Formula; Symmetry; Case; Method; Remark; Isotropic HFCC for ¹³C [MHz]; Dipolar part of the ¹³C hyperfine interaction, (A∥ − A_iso)/2 [MHz]; Atomic spin population (Voronoi partitioning) [electrons]
4H-SiC; P63mc; B on C's site next to vanadium (V, which isn't a vacancy) on Si's site, 4H polytype, charge -1, spin 1/2, on the quasi-cubic site of C and the quasi-cubic site of Si, about Cs symmetry, nucleus: C with 3 Si at 1.85 to 1.87 Å and 1 V at 1.97 Å, 1.97 Å from the atom with the most spin; DD-PBE0 on HSE06 geometries; "a mean over unlike nuclei or directions; sensitive to the k-mesh"; -17.0; -0.85; -0.006